Calculated properties

According to r2SCAN, C3 Hf2 V2 (#12) has a density of states within about 0.2 eV of the Fermi energy of 0.379 states/eV per atom. According to rMS-RPBEl, Sc1 Si1 (#11) has a density of states within about 0.4 eV of the Fermi energy of 0.500 states/eV per atom. According to PBEsol, the point defect Al$_{\mathrm{Ga}}$ in Ga2 La1 Zn5 (#71) (1 out of 8) has a density of states within about 0.4 eV of the Fermi energy of 0.284 states/eV per atom. According to BEEF-vdW, Er substituting for Y in A-type Y2O3 (P-3m1) (1 in 12) (remark: doubtful) has a substitutional energy of 0.7 eV. At the MS-B86bl level, stannite-type Cu$_2$ZnSnS$_4$ shows a calculated energy of the lowest unoccupied state relative to the highest occupied state of 0.241 eV. At the SevenNet-0+D3(BJ) (machine-learned potential) level, the point defect Cs$_{\mathrm{Rb}}$ in Br2 F4 Rb2 Se1 (#139) (1 out of 8) shows a substitutional energy of 0.0 eV. According to HSEsol, the (110) surface of LiCdBO3 (P-1) (8.8 Å film) has a calculated bandgap energy of 3.9 eV. According to SevenNet-l3i5 (machine-learned potential), a (010) slab of Bi1 La1 O2 Se1 (#11) (6.1 Å thin film) has an E$_{surf}$ of 0.6 J m⁻².